First-principles data

Task: estimate the HSE06 result for Sn replacing Si (SnSi) in alpha-quartz silicon dioxide in P3₂21, No. 154 (charge -1, spin 1/2, about C1 symmetry, nucleus: O with 1 Si at 1.58 Å and 1 Sn at 1.98 Å, 1.98 Å from the atom with the most spin) (remark: a lower, rearranged state exists).
Answer: ¹⁷O isotropic hyperfine coupling constant -46.1 MHz, b(¹⁷O) in A∥ = a + 2b -6.27 MHz, ¹⁷O quadrupole coupling constant -4.63 MHz, EFG asymmetry parameter η 0.52, spin density integrated over the atom's Voronoi cell 0.040 electrons and site-projected net spin of s character (PAW sphere) 0.005 electrons